DFT results

| formula | space group | case | method | remark | result |
|---|---|---|---|---|---|
| BaPd2S4 | P21/m | at 300 K | r2SCAN | - | median mean free path of heat-carrying phonons 30 nm; median speed of heat-carrying phonons 2.0 km s⁻¹; median heat-carrier lifetime 14 ps |
| RuGaSr4O8 | Cmmm | T/K = 300 | r2SCAN | - | cubic anharmonic force as a percentage of the harmonic force at classical thermal displacements 15; % of heat-carrying phonon scattering from 4ph processes 13; wave-like tunneling share of κL in percent 10 |
| Cu2GeS3 | Imm2 | at 300 K | r2SCAN | - | frequency ω at which the normalized cumulative κL reaches 50% 40 cm⁻¹; frequency ω at which the normalized cumulative κL reaches 90% 79 cm⁻¹ |
| hexagonal WO3 | P6/mmm | - | r²SCAN + spin-orbit coupling | The undoped crystal's own electrons and holes change the coefficient by 10 μV/K or more up to 10¹⁸ per cm³ at 600 K and up to 10¹⁹ at 900 K, and the second set's often at heavier doping and lower temperature too. Those values, of which some even have their sign reversed, hang on the gap, and on giving electrons and holes the same relaxation time. r2SCAN usually makes a gap too narrow. HSE06 gives these bands a gap of 1.68 eV | intrinsic σ/τ along the a axis at 600 K 0.0018 ×10¹⁸ per Ω m s; intrinsic σ/τ along the a axis at 900 K 0.063 ×10¹⁸ per Ω m s; undoped electrical conductivity over relaxation time along the c axis at 600 K 0.0055 ×10¹⁸ per Ω m s; undoped electrical conductivity over relaxation time along the c axis at 900 K 0.19 ×10¹⁸ per Ω m s |
| SnMgY2O6 | R3 | - | r2SCAN | - | static dielectric constant 13.1 |
| Ag2B2Se3S | C2 | - | r2SCAN | - | piezoelectric stress coefficient e33 maximized over crystal orientation 0.33 C/m2; abs(dh) 1.5 pC/N; maximum k_t² 0.9 %; largest effective transverse piezoelectric coefficient of a clamped film 0.73 C/m2 |
| V2Mg4O9 | P-3c1 | valence-band holes | r²SCAN + spin-orbit coupling | - | peak τ-scaled power factor σS²/τ at room temperature 24 ×10¹⁰ W/(m K² s); peak τ-scaled power factor σS²/τ at 600 K 29 ×10¹⁰ W/(m K² s); peak τ-scaled power factor σS²/τ at 900 K 28 ×10¹⁰ W/(m K² s) |
| BaAsF10B | Pnma | - | r2SCAN | has imaginary modes; without LO-TO splitting | highest Γ-point phonon frequency 1112 cm⁻¹ |